Calculated properties

When sursassite (Mn₂Al₃Si₃O₁₄H₃) is calculated with DFT (LDA), the c33 is 301 GPa, the c44 is 66.8 GPa and the c66 is 91.6 GPa.